Simulation summary

Crystal	Theory	Remark	Result
P63/mmc Hf(10-10) on P2/c ScTaO4(010)	r2SCAN+rVV10 with HSE06 band edges	this method failed a lab check: a barrier's change between two metals on one substrate	electron barrier 0.81 eV; hole barrier 4.98 eV
I41/amd Sn(110) on Pnma SnS(100)	r2SCAN+rVV10 with HSE06 band edges	this method failed a lab check: a barrier's change between two metals on one substrate	electron barrier 0.69 eV; hole barrier 0.54 eV
Cd2SeTe(110)–RuO2 interface	r2SCAN with HSE06 band edges	this method failed a lab check: a barrier's change between two contacts on one III–V crystal; this method failed a lab check: a barrier's change between two nitrides or other such compounds on Si or Ge	electron barrier -0.01 eV; hole barrier 1.10 eV
β-Ga2O3(100)–IrSn interface	r2SCAN with HSE06 band edges	this method failed its lab check	electron barrier 0.63 eV; hole barrier 3.56 eV
Al(100) [Fm-3m]/CdZnTe2(001) [P-4m2] [zincblende (100)] Schottky contact	r2SCAN+rVV10 with HSE06 band edges	this method failed a lab check: a barrier's change between two metals on one substrate	electron barrier 0.83 eV; hole barrier 0.70 eV
SiGe(100)–ErAs interface	r2SCAN with HSE06 band edges	this method failed its lab check; 4f levels left out	electron barrier 0.30 eV; hole barrier 0.73 eV
GaN covered by HfZnO3	r2SCAN with hybrid band edges	a learned potential made the glass; this method failed a lab check: barrier for electrons	electron barrier 1.017 eV
ScNi5 on BeTe(001)	r2SCAN with HSE06 band edges	this method failed its lab check	electron barrier 1.75 eV; hole barrier 0.65 eV
3C-SiC(110)–TiTe interface	r2SCAN with HSE06 band edges	this method failed its lab check	electron barrier 0.49 eV; hole barrier 1.74 eV
C(0001) [P6_3/mmc]/Cu2GeSe3(010) [Cc] Schottky contact	r2SCAN+rVV10 with HSE06 band edges	this method failed a lab check: a barrier's change between two metals on one substrate	electron barrier -0.12 eV; hole barrier 0.60 eV
ZnO(10-10)–LaH2 interface	r2SCAN with HSE06 band edges	this method failed its lab check	electron barrier -0.38 eV; hole barrier 2.88 eV
ML PdSe2/WSi2(110) interface	r2SCAN+rVV10 with HSE06 band edges	the sheet didn't stay whole; this method failed a lab check: a barrier's change between two contacts, against spectra	electron barrier 0.798 eV; hole barrier 1.447 eV
Tl(0001) deposited on MgF2(101)	r2SCAN+rVV10 with HSE06 band edges	-	electron barrier 2.37 eV
AlN(10-10)–Hf interface	r2SCAN with HSE06 band edges	this method failed its lab check	electron barrier 2.56 eV; hole barrier 3.05 eV
Fd-3m MgCu2(100) on I4/mmm Ba4Sb2O(001)	r2SCAN+rVV10 with HSE06 band edges	this method failed a lab check: a barrier's change between two metals on one substrate	electron barrier 0.03 eV; hole barrier 0.93 eV
CdZnTe2(110)–Nb interface	r2SCAN with HSE06 band edges	this method failed a lab check: a barrier's change between two contacts on one III–V crystal; this method failed a lab check: a barrier's change between two nitrides or other such compounds on Si or Ge	electron barrier 0.45 eV; hole barrier 1.03 eV